Computed values

r2SCAN+U predicts that the rubidium molybdenum fluoride Rb2MoF6 [I4/m, tetragonal] has a V/N of 18.7 Å³ per atom.